| Formula | System | Functional | Remark | Result |
|---|---|---|---|---|
| clean (0001) surface of ruthenium | reaction HfCp(NMe2)3 → C11H22HfN3* + H* (by C-H scission; HfCp(NMe2)3 = (cyclopentadienyl)tris(dimethylamido)hafnium) at a full inhibitor layer of (dimethylamino)trimethylsilane (bound by SiMe3(NMe2) → SiC5H14N* + ½ H2; 1.9 per nm²), surface cell area 1.57 nm², p = 10 Pa | transition-state theory on r2SCAN+rVV10 | not checked against measurements; an unconfirmed saddle; assumes that the H is carried off; the inhibitors move aside, over an unknown barrier; with estimated vibrations | log10 of the net rate per site in s⁻¹ at 150 °C, ignoring competing reactions -9.8; log10 of the net rate per site in s⁻¹ at 250 °C, ignoring competing reactions -9.3; log10 of the net rate per site in s⁻¹ at 350 °C, ignoring competing reactions -8.9 |
| Si(100)-(2×1):H with one H per dimer atom | reaction HfCp(OMe)3 → Hf(C5H5)(OMe)2* + OMe* (opening one of the surface's Si-Si bonds; HfCp(OMe)3 = (cyclopentadienyl)trimethoxohafnium), surface cell area 1.18 nm², p = 10 Pa | transition-state theory on r2SCAN+rVV10 | this method missed its lab check on sticking probabilities; a lower path may exist; the product can fall back, so it assumes a further step that takes 1 s; with estimated vibrations | log10 of the net rate per site in s⁻¹ at 150 °C, ignoring competing reactions -31.1; log10 of the net rate per site in s⁻¹ at 250 °C, ignoring competing reactions -28.4; log10 of the net rate per site in s⁻¹ at 350 °C, ignoring competing reactions -26.6; log10 of the net rate per site in s⁻¹ at 450 °C, ignoring competing reactions -25.3 |